{"compound": "TmPS", "space_group": "Pnma", "method": "r²SCAN", "conduction-band effective mass [m_0]": 0.26}
{"compound": "AlO(OH)", "space_group": "Cmc21", "method": "r2SCAN+rVV10", "conduction-band effective mass [m_0]": 0.46}
{"compound": "HfTe6Cl6", "space_group": "No. 57", "method": "r2SCAN+rVV10", "conduction-band effective mass [m_0]": 1.60}
{"compound": "C28H32ClCuN8S4", "space_group": "I-4", "method": "r2SCAN+rVV10", "conduction-band effective mass [m_0]": 10.00}
{"compound": "Rb2MoOBr5", "space_group": "I4mm", "method": "r2SCAN+U+rVV10", "conduction-band effective mass [m_0]": 5.20}
{"compound": "Se", "space_group": "C2/c", "method": "r2SCAN+rVV10", "conduction-band effective mass [m_0]": 0.24}
{"compound": "Rb2PdI3F", "space_group": "No. 38", "method": "r2SCAN+rVV10", "conduction-band effective mass [m_0]": 0.48}
{"compound": "GaGeSbSe", "space_group": "No. 156", "method": "r2SCAN+rVV10", "conduction-band effective mass [m_0]": 0.18}